## HfCoNiSi2 (C2/m), (010) surface, 7.4 Å film
r²SCAN results
E_surf: 2.59 J m-2